DFT results

HSE06 hybrid DFT predicts that the W-Cu-Al compound WCuAl2 (I4/mmm) has a density of states within about 0.2 eV of the Fermi level of 0.753 states/eV per atom, a mean Fermi velocity of 2.949 10⁵ m/s, a shear modulus (Hill average) of 65.02 GPa, a Young's modulus (Hill average) of 172.4 GPa, an elastic constant C11 of 219.5 GPa and an elastic constant C12 of 166.3 GPa. HSE06 hybrid DFT predicts that Mg6Tl2N (magnesium thallium nitride) (Fm-3m) has a density of states within about 0.2 eV of the Fermi level of 0.383 states/eV per atom.